r2SCAN on r2SCAN+rVV10 geometries gives a Cl atom (in ClGa; bonded to Ga) of reacted GaCl3 (split into ClGa (on Ru) and 2 × Cl (on Ru)) on (2×2)-O_hcp/Ru(0001) at θ_O = 0.25 (surface coverage 0.99 nm⁻²) (remark: other products may be lower) a net Bader charge of the chlorine atom in the ground state of -0.53 e, a Bader atomic charge q(Cl) in the core-hole final state, hole charge counted of 0.06 e and a change in adsorbate Bader electron population from the ground state to the core-hole state (overestimates electron transfer) of 0.75.

LAK on r2SCAN geometries predicts that Ge (Fd-3m) with In on 3.12% of the Ge sites (1.4×10²¹ cm⁻³) (periodic array of neutral dopants, at the undoped r2SCAN lattice, no spin-orbit coupling, conduction band edge taken at L) (remark: not checked against measurements) has a calculated intrinsic band gap of the host material of 0.754 eV.

transition-state theory on rev-vdW-DF2//r2SCAN+rVV10 (no better than guessing on published processes) predicts that the initial uptake of SiH2I2 after the inhibitor aniline (100 Pa; a full layer wherever it stays) on bare Cu(111) versus methylated amorphous SiO2 (a model of SiOCH), with 2.8 Si-CH3 and 1.4 OH per nm² (at 10 Pa precursor) (remark: this method missed its lab check on sticking probabilities; first steps on ideal surfaces, not a film's selectivity; one patch of a glass that a learned potential made; the slab may have a lower form; this approach missed its lab check on selectivity; uptake on SiOCH is rough) has a log10 of the uptake rate ratio of Cu(111) to SiOCH at 250 °C of 10.0, a log10 of the uptake rate ratio of Cu(111) to SiOCH at 400 °C of 9.0 and a log10 of the uptake rate ratio of Cu(111) to SiOCH at 550 °C of 8.4.

ωB97M-V//r2SCAN+rVV10 gives Hf(NMe2)4 adsorbed on hydroxylated wurtzite ZnO(10-10), with 3.0 terminal OH, 3.0 bridging OH and 3.0 H2O per nm² (coverage 0.75 per nm², intact) (remark: not checked against measurements; at best metastable, as a reacted form is lower in r2SCAN+rVV10) an adsorption energy, negative when adsorption is favourable of -1.60 eV.

r2SCAN + dilute-defect thermodynamics predicts that RuAl [Pm-3m] (Al excess of 0.2 at.%) (remark: this method missed its lab check on diffusion in compounds; uses lower magnetic states in which it wasn't relaxed) has a sum of effective vacancy formation energy and migration energy for diffusion via Al vacancies at 300 °C of 5.69 eV, a sum of effective vacancy formation energy and migration energy for diffusion via Ru vacancies at 300 °C of 3.12 eV, an Arrhenius activation energy of Al antisite-vacancy pair diffusion at 300 °C, including defect formation and migration of 3.22 eV, an Arrhenius activation energy of Ru antisite-vacancy pair diffusion at 300 °C, including defect formation and migration of 7.34 eV and a Q_eff (300 °C, Ru interstitial, formation + migration) of 5.82 eV.

TASK on r2SCAN+rVV10 geometries predicts that 2H-MoSe2:Ta (P63/mmc, [Ta] = 6.7×10²⁰ cm⁻³, 4.17% of Mo sites) (layered bulk, neutral dopants in a periodic supercell, undoped r2SCAN+rVV10 lattice parameters, without SOC) (remark: the same calculation in HSE06 missed its lab check; the sampled k-points may miss some valleys) has an optical (conductivity) effective mass of holes of 1.04 mₑ and a bare plasma energy of 0.946 eV.

DFT-r2SCAN gives the Σ59 (553)[1-10] symmetric tilt grain boundary in diamond-cubic Ge (remark: not checked against measurements; may depend on the cell's size) an ideal fracture energy referenced to plain, relaxed crystal surfaces of 2.13 J/m^2.

DFT-r2SCAN gives Si3Ge (P-4m2) doped with boron to 7.5×10²⁰ cm⁻³ (6.25% of the germanium sites) (ordered alloy phase, periodic dopants in the neutral charge state, undoped r2SCAN lattice vectors, spin-orbit effects omitted) (remark: not checked against measurements) a Fermi energy below the valence band edge for jellium doping of the pure host to the same hole density of 0.284 eV.

r2SCAN ΔSCF on r2SCAN+rVV10 geometries gives a surface Hf atom (bonded to 6 O; 1.3 Å below the surface's top heavy atom; one of 2 alike) of bare amorphous HfO2 (remark: its lab check passed, but had no case like this; one small patch, and a learned potential made the glass; less sure for a transition metal in a compound) a Hf 4f7/2 CLS relative to the substrate component of -0.42 eV, an initial-state contribution to the Hf 4f7/2 core-level shift relative to the substrate peak of -0.58 eV and a final-state (screening) contribution to the Hf 4f7/2 binding energy shift from the substrate line of 0.16 eV.

DFT-r2SCAN predicts that tetragonal (P42/nmc) HfO2 with Si on 3.12% of the cation sites (stress-free, one quasi-random Hf31SiO64 cell) (remark: not checked against measurements; the tetragonal cell has distorted in this method) has a shortest axis of the pseudocubic unit cell of 5.059 Å, an intermediate pseudo-cubic cell parameter of 5.093 Å and a max(apc, bpc, cpc) of 5.247 Å.

r2SCAN with semicore states gives a Ga atom (bonded to 4 O at 1.82 to 1.90 Å) (the lower in coupling of 2 such) in amorphous In-Ga-Zn-O (In:Ga:Zn = 2:2:1) (non-defective cell, melt-quench realization 4) (remark: such values missed their lab check; a learned potential made the glass) a ⁷¹Ga C_Q of -19.7 MHz.

PBEsol + Boltzmann transport with a constant mean free path gives In3S4 [Fd-3m] (crystal structure from r2SCAN) (remark: the same calculation in r2SCAN missed its lab check) a weak-field ordinary Hall coefficient at 295 K of -8.82 ×10⁻¹⁰ m³/C.